{"compound": "In3Ga2AsSb4", "space_group": "R3m", "system": "+1% biaxial strain in the (0001) plane", "method": "DFT (LDA)", "density of states within about 0.2 eV of the Fermi level [states/eV per atom]": 0.051}
{"compound": "orthorhombic NiMn5", "space_group": "Amm2", "system": "+2% [010] uniaxial strain", "method": "DFT (r2SCAN)", "density of states within about 0.2 eV of the Fermi level [states/eV per atom]": 1.262, "energy relative to the unstrained cell [meV/atom]": 3.542, "uniaxial stress, positive in tension [GPa]": 5.432}
{"compound": "Pd", "space_group": "Fm-3m", "system": "+0.75% biaxial strain in the (111) plane", "method": "DFT (r2SCAN)", "density of states within about 0.2 eV of the Fermi level [states/eV per atom]": 2.186, "mean Fermi velocity [10⁵ m/s]": 2.885, "energy relative to the unstrained cell [meV/atom]": 1.249, "mean in-plane stress, positive in tension [GPa]": 1.793}
{"compound": "trigonal HfTa2SiC4", "space_group": "P3m1", "method": "DFT (LDA)", "density of states within about 0.2 eV of the Fermi level [states/eV per atom]": 0.342}
{"compound": "Hf4CuAl", "space_group": "P4/mmm", "system": "on the lattice of Ti4CuAl", "method": "DFT (LDA)", "density of states within about 0.2 eV of the Fermi level [states/eV per atom]": 0.667}
{"compound": "tetragonal Ir4LaCaAs4", "space_group": "P4/mmm", "system": "(001) biaxial strain, ε_∥ = +4.5%, ε_⊥ = 0", "method": "DFT (r2SCAN)", "density of states within about 0.2 eV of the Fermi level [states/eV per atom]": 0.591, "energy relative to the unstrained cell [meV/atom]": 70.36, "mean in-plane stress, positive in tension [GPa]": 11.60}
{"compound": "trigonal TiZr2Se3Te3", "space_group": "P3m1", "system": "pressurized to 4.5 GPa", "method": "rev-vdW-DF2", "density of states within about 0.2 eV of the Fermi level [states/eV per atom]": 0.340}
{"compound": "YZnAl", "space_group": "P63/mmc", "system": "-2.4% biaxial strain in the (0001) plane", "method": "vdW-DF-cx", "remark": "doubtful: the average over energy may be far from the value at the Fermi level itself, and can even change the other way", "density of states within about 0.2 eV of the Fermi level [states/eV per atom]": 0.574}
{"compound": "monoclinic Pt5Ir", "space_group": "C2/m", "system": "pressurized to 16 GPa", "method": "OFR2", "density of states within about 0.2 eV of the Fermi level [states/eV per atom]": 1.475}
{"compound": "tetragonal Ni2Nb5", "space_group": "I4/mmm", "method": "mBEEF", "density of states within about 0.2 eV of the Fermi level [states/eV per atom]": 1.011}
{"compound": "PdCuBiSeS", "space_group": "Cmc21", "method": "DFT-PBEsol", "density of states within about 0.2 eV of the Fermi level [states/eV per atom]": 0.552}
{"compound": "NiZn2Al", "space_group": "P63/mmc", "system": "on the lattice of PtZn2Al", "method": "DFT-PBEsol", "density of states within about 0.2 eV of the Fermi level [states/eV per atom]": 0.280}
{"compound": "hexagonal HfIn2CdO6", "space_group": "P-6m2", "method": "hybrid DFT (HSE06)", "density of states within about 0.2 eV of the Fermi level [states/eV per atom]": 0.082}
{"compound": "CuSnAgIn", "space_group": "Pmm2", "method": "DFT-PBEsol", "density of states within about 0.2 eV of the Fermi level [states/eV per atom]": 0.347}
{"compound": "monoclinic Cu4AgRu3", "space_group": "P2/m", "method": "DFT-PBEsol", "density of states within about 0.2 eV of the Fermi level [states/eV per atom]": 0.994}
{"compound": "tetragonal FeLaSi", "space_group": "P4/nmm", "system": "-1.5% (100) biaxial strain", "method": "optB88-vdW", "density of states within about 0.2 eV of the Fermi level [states/eV per atom]": 0.928, "energy relative to the unstrained cell [meV/atom]": 4.311, "mean in-plane stress, positive in tension [GPa]": -2.329}
{"compound": "cubic GaCoOsZr", "space_group": "F-43m", "system": "at the lattice parameters of ZrFeCoGa", "method": "DFT-PBEsol", "density of states within about 0.2 eV of the Fermi level [states/eV per atom]": 0.224, "mean Fermi velocity [10⁵ m/s]": 2.752, "shear modulus (Hill average) [GPa]": 111.1, "Young's modulus (Hill average) [GPa]": 298.6, "elastic constant C11 [GPa]": 436.8, "elastic constant C12 [GPa]": 257.5}
{"compound": "quaternary Heusler GaCoFeMn", "method": "LAK", "density of states within about 0.2 eV of the Fermi level [states/eV per atom]": 1.089, "mean Fermi velocity [10⁵ m/s]": 2.449, "spin polarisation near the Fermi level [%]": -67.53, "largest spin moment on one atom [μB]": 3.224}
{"compound": "hexagonal SnNiCu", "space_group": "P-62m", "system": "at the lattice parameters of PdNiSn", "method": "TASK", "density of states within about 0.2 eV of the Fermi level [states/eV per atom]": 0.512}
{"compound": "Sr2FeMoO6", "space_group": "P4/mmm", "method": "PBEsol+SOC", "density of states within about 0.2 eV of the Fermi level [states/eV per atom]": 0.288, "largest spin moment on one atom [μB]": 3.407, "largest orbital moment on one atom, in size [μB]": 0.061}
{"compound": "RuNi2Al3", "space_group": "P-3m1", "system": "+0.75% biaxial strain in the (11-20) plane", "method": "DFT (r2SCAN)", "density of states within about 0.2 eV of the Fermi level [states/eV per atom]": 0.494, "energy relative to the unstrained cell [meV/atom]": 1.509, "mean in-plane stress, positive in tension [GPa]": 2.546}
{"compound": "orthorhombic AuPd2Lu2YMg3", "space_group": "Amm2", "method": "hybrid DFT (HSE06)", "density of states within about 0.2 eV of the Fermi level [states/eV per atom]": 0.582}
{"compound": "monoclinic In2B3P4Sb", "space_group": "Cm", "method": "DFT-PBEsol", "density of states within about 0.2 eV of the Fermi level [states/eV per atom]": 0.087}
{"compound": "NdIr2Cd", "space_group": "Pmma", "method": "WC", "density of states within about 0.2 eV of the Fermi level [states/eV per atom]": 6.189}
{"compound": "hexagonal PdYMg", "space_group": "P6_3/mmc", "method": "DFT-PBEsol", "density of states within about 0.2 eV of the Fermi level [states/eV per atom]": 0.755, "energy relative to the P-62m structure [meV/atom]": 81.27}
{"compound": "orthorhombic Ir2C", "space_group": "Pnnm", "system": "at the lattice parameters of Co2C", "method": "DFT (r2SCAN)", "density of states within about 0.2 eV of the Fermi level [states/eV per atom]": 0.294}
{"compound": "tetragonal AlPtRuTi", "space_group": "I-4m2", "method": "DFT (LDA)", "density of states within about 0.2 eV of the Fermi level [states/eV per atom]": 0.290, "mean Fermi velocity [10⁵ m/s]": 5.881}
{"compound": "tetragonal ZnTiSc2N", "space_group": "P4/mmm", "method": "N12-SX", "density of states within about 0.2 eV of the Fermi level [states/eV per atom]": 0.299}
{"compound": "Pt5Cu", "space_group": "Cmmm", "method": "DFT (r2SCAN)", "density of states within about 0.2 eV of the Fermi level [states/eV per atom]": 0.939}
{"compound": "CoIr3", "space_group": "Pm-3m", "system": "+2.4% biaxial strain in the (001) plane, other dimensions held", "method": "r2SCAN+rVV10", "density of states within about 0.2 eV of the Fermi level [states/eV per atom]": 1.485, "mean Fermi velocity [10⁵ m/s]": 3.858, "energy relative to the unstrained cell [meV/atom]": 36.09, "mean in-plane stress, positive in tension [GPa]": 17.20}
{"compound": "orthorhombic CoRhIrV", "space_group": "Pmmm", "system": "pressurized to 4 GPa", "method": "DFT (r2SCAN)", "density of states within about 0.2 eV of the Fermi level [states/eV per atom]": 0.520, "mean Fermi velocity [10⁵ m/s]": 4.520}
{"compound": "V3Nb2Al", "space_group": "P4/mmm", "method": "HISS+SOC", "density of states within about 0.2 eV of the Fermi level [states/eV per atom]": 0.713}